compound & space group & case & functional & ΔE$_f$ [eV per atom] \\
\hline
La$_4$SrON$_4$ & I4, #79 & - & HSE06 hybrid DFT & -1.63 \\
NbLaSi$_3$ & I4mm, #107 & - & r2SCAN meta-GGA & -0.27 \\
body-centered cubic sulfur(VI) fluoride & - & - & rev-vdW-DF2 & -1.78 \\
OsW$_2$Ta$_3$ & P-3m1, #164 & - & r2SCAN meta-GGA & -0.28 \\
Cu2NiO2 & C2/c & - & r2SCAN+U & -0.66 \\
double perovskite yttrium nickel manganite & - & - & r2SCAN+U & -2.87 \\
Sc$_2$GeTe$_4$ & R-3m, #166 & - & vdW-DF3-opt2 & -0.86 \\
MgAg$_2$SiSe$_3$S & Cm, #8 & - & r2SCAN meta-GGA & -0.64 \\
RuCsSe$_2$ & C2/c, #15 & NM calculation & r2SCAN meta-GGA & -0.71 \\
half-Heusler BiCoHf & - & - & r2SCAN+rVV10 & -0.34 \\
Bi$_3$Ca$_7$O$_2$ & Cmmm, #65 & - & vdW-DF-cx & -1.60 \\
MoWV$_2$ & Fm-3m, #225 & - & r2SCAN meta-GGA & -0.10 \\